## polar orthorhombic (Pca21) ZrO2 with Sc on 12.5% of the cation sites and compensating vacancies on 3.12% of the O sites, (001) film at +2% biaxial strain, one quasi-random Zr28Sc4O62 cell
r2SCAN+rVV10 results
remark: the polar phase is strongly distorted
mean BEC of Sc: 3.95 e
mean BEC of Zr: 5.31 e
mean BEC of O: -2.65 e